{"compound": "Ir2SnGe", "space_group": "P-6m2, no. 187", "system": "1:1 superlattice", "method": "PBEsol", "isotropic aggregate VS [km s⁻¹]": 2.091, "Debye temperature from elastic wave velocities [K]": 269.4}
{"compound": "CrMoP2", "space_group": "P-3m1, no. 164", "system": "1:1 superlattice", "method": "MACE-MPA-0 (machine-learned potential)", "formation energy from the elements [eV atom⁻¹]": -0.6}
{"compound": "TaTi", "space_group": "Pmmm, no. 47", "system": "1:1 superlattice", "method": "vdW-DF-cx", "electronic density of states near the Fermi level (within about 0.4 eV) [states/eV per atom]": 1.312}
{"compound": "PdAgAuSe", "space_group": "C2/m, no. 12", "system": "2:2 superlattice", "method": "PBEsol", "formation energy from the elements [eV atom⁻¹]": 0.0}
{"compound": "MgAu2Ga", "space_group": "P63/mmc, no. 194", "method": "rSCAN", "electronic density of states near the Fermi level (within about 0.4 eV) [states/eV per atom]": 0.213}
{"compound": "Ir3Rh3Sn2", "space_group": "R-3m", "system": "1 + 1 superlattice", "method": "LDA", "electronic density of states near the Fermi level (within about 0.4 eV) [states/eV per atom]": 1.082}
{"compound": "Cu2SnSTe2", "space_group": "Imm2", "method": "HSE06", "V/N [Å³ per atom]": 26}
{"compound": "La2Rh2Pd2BiSbAs2", "space_group": "P4mm, no. 99", "system": "1:1 superlattice", "method": "MACE-MPA-0 (machine-learned potential)", "formation energy from the elements [eV atom⁻¹]": -0.9}
{"compound": "SnAt2", "system": "two-dimensional crystal, bilayer, 0° twist, At atop Sn", "method": "r²SCAN+rVV10", "E_vac − E_CBM [eV]": 3.8}
{"compound": "SrCaNi2Sn2Ge4", "space_group": "Aem2", "system": "2 + 2 superlattice", "method": "WC", "electronic density of states near the Fermi level (within about 0.4 eV) [states/eV per atom]": 0.350}
{"compound": "MoFePt2", "space_group": "P4/mmm, no. 123", "method": "LDA", "C13 [GPa]": 198.4, "C33 [GPa]": 431.6, "C44 [GPa]": 170.6, "maximum zone-centre vibrational frequency of the computational cell [cm⁻¹]": 266.1, "maximum local spin moment [μB]": 2.787, "local orbital moment on the most magnetic species [μB]": 0.068}
{"compound": "AlInSe2", "space_group": "P4/mmm", "system": "1 + 1 superlattice", "method": "MS-B86bl", "V/N [Å³ per atom]": 23}